DFT results

interstitial H in amorphous InGaZnO4, mean over samples; DD-PBE0 + transition-state theory with r2SCAN prefactors (remark: a learned potential made the glass; the activation energy is too high, to judge by measurements); defect diffusivity at 100 °C in charge state +1, as log10(D in cm²/s): -18.6; defect diffusivity at 200 °C in charge state +1, as log10(D in cm²/s): -15.0
H interstitial in amorphous In-Sn-Zn-O (In:Sn:Zn = 4:1:1), S2 (150-atom structural model); DD-PBE0 + transition-state theory with r2SCAN prefactors (remark: a learned potential made the glass; the activation energy is too high, to judge by measurements on In-Ga-Zn oxides); defect diffusivity at 100 °C in charge state +1, as log10(D in cm²/s): -16.6; defect diffusivity at 200 °C in charge state +1, as log10(D in cm²/s): -13.4; defect diffusivity at 300 °C in charge state +1, as log10(D in cm²/s): -11.3; defect diffusivity at 400 °C in charge state +1, as log10(D in cm²/s): -9.9
interstitial H in amorphous In-Zn oxide (In:Zn = 1:3), 153-atom sample no. 7; HSE06 (relaxed in HSE06) + transition-state theory with r2SCAN prefactors (remark: a learned potential made the glass; the activation energy is too high, to judge by measurements); defect diffusivity at 100 °C in charge state +1, as log10(D in cm²/s): -17.5
H_i defect in amorphous In-Ga-Sn-Zn oxide (In:Ga:Sn:Zn = 2:1:1:2), S3 (145-atom structural model); HSE06 (relaxed in HSE06) + transition-state theory with r2SCAN prefactors (remark: a learned potential made the glass; the activation energy is too high, to judge by measurements on In-Ga-Zn oxides); defect diffusivity at 100 °C in charge state +1, as log10(D in cm²/s): -15.0; defect diffusivity at 200 °C in charge state +1, as log10(D in cm²/s): -12.1; defect diffusivity at 300 °C in charge state +1, as log10(D in cm²/s): -10.3; defect diffusivity at 400 °C in charge state +1, as log10(D in cm²/s): -9.0
an O vacancy in amorphous Ga-Zn oxide (Ga:Zn = 5:1), 174-atom sample no. 5; DD-PBE0 + transition-state theory with r2SCAN prefactors (remark: a learned potential made the glass; not checked against measurements; corrected for the glass's own relaxation); defect diffusivity at 100 °C in charge state +2, as log10(D in cm²/s): -20.4; defect diffusivity at 200 °C in charge state +2, as log10(D in cm²/s): -16.5; defect diffusivity at 300 °C in charge state +2, as log10(D in cm²/s): -14.0; defect diffusivity at 400 °C in charge state +2, as log10(D in cm²/s): -12.3
H interstitial in amorphous In-Ga-Zn-O (In:Ga:Zn = 1:1:4), sample average; HISS + transition-state theory with r2SCAN prefactors (remark: a learned potential made the glass; the activation energy is too high, to judge by measurements); defect diffusivity at 100 °C in charge state +1, as log10(D in cm²/s): -18.4; defect diffusivity at 200 °C in charge state +1, as log10(D in cm²/s): -14.8
H interstitial in amorphous Ga₂O₃, S3 (180-atom structural model); DD-PBE0 + transition-state theory with r2SCAN prefactors (remark: a learned potential made the glass; the activation energy is too high, to judge by measurements); log D (base 10, D in cm²/s) at 100 °C with EF pinned at the CBM and trapping in the -1 charge state: -24.1; log D (base 10, D in cm²/s) at 200 °C with EF pinned at the CBM and trapping in the -1 charge state: -19.4; log D (base 10, D in cm²/s) at 300 °C with EF pinned at the CBM and trapping in the -1 charge state: -16.3; log D (base 10, D in cm²/s) at 400 °C with EF pinned at the CBM and trapping in the -1 charge state: -14.1
interstitial H in amorphous Sn-Zn oxide (Sn:Zn = 1:2), 154-atom sample no. 4; HISS + transition-state theory with r2SCAN prefactors (remark: a learned potential made the glass; the activation energy is too high, to judge by measurements on In-Ga-Zn oxides); defect diffusivity at 100 °C in charge state +1, as log10(D in cm²/s): -14.6; defect diffusivity at 200 °C in charge state +1, as log10(D in cm²/s): -12.0; defect diffusivity at 300 °C in charge state +1, as log10(D in cm²/s): -10.3; defect diffusivity at 400 °C in charge state +1, as log10(D in cm²/s): -9.2
hydrogen interstitial (H_i) in amorphous Ga-Zn oxide with Ga:Zn = 1:2, S1 (156-atom structural model); HSE06 (relaxed in HSE06) + transition-state theory with r2SCAN prefactors (remark: a learned potential made the glass; the activation energy is too high, to judge by measurements); log D (base 10, D in cm²/s) at 100 °C with EF pinned at the CBM and trapping in the -1 charge state: -17.3; log D (base 10, D in cm²/s) at 200 °C with EF pinned at the CBM and trapping in the -1 charge state: -13.9; log D (base 10, D in cm²/s) at 300 °C with EF pinned at the CBM and trapping in the -1 charge state: -11.8; log D (base 10, D in cm²/s) at 400 °C with EF pinned at the CBM and trapping in the -1 charge state: -10.3
hydrogen interstitial (H_i) in amorphous In-Ga oxide with In:Ga = 2:1, S3 (180-atom structural model); HSE06 + transition-state theory with r2SCAN prefactors (remark: a learned potential made the glass; the activation energy is too high, to judge by measurements); defect diffusivity at 100 °C in charge state +1, as log10(D in cm²/s): -18.6; defect diffusivity at 200 °C in charge state +1, as log10(D in cm²/s): -15.0; defect diffusivity at 300 °C in charge state +1, as log10(D in cm²/s): -12.6; defect diffusivity at 400 °C in charge state +1, as log10(D in cm²/s): -10.9
H interstitial in amorphous In-Ga-Zn-O (In:Ga:Zn = 10:1:1), S7 (177-atom structural model); HISS + transition-state theory with r2SCAN prefactors (remark: a learned potential made the glass; the activation energy is too high, to judge by measurements); defect diffusivity at 100 °C in charge state +1, as log10(D in cm²/s): -19.6; defect diffusivity at 200 °C in charge state +1, as log10(D in cm²/s): -15.7; defect diffusivity at 300 °C in charge state +1, as log10(D in cm²/s): -13.1; defect diffusivity at 400 °C in charge state +1, as log10(D in cm²/s): -11.3
hydrogen interstitial (H_i) in amorphous In-Si oxide with In:Si = 5:1, S3 (155-atom structural model); r2SCAN + transition-state theory (remark: a learned potential made the glass; the activation energy is too high, to judge by measurements on In-Ga-Zn oxides); log D (base 10, D in cm²/s) at 400 °C with EF pinned at the CBM and trapping in the -1 charge state: -11.9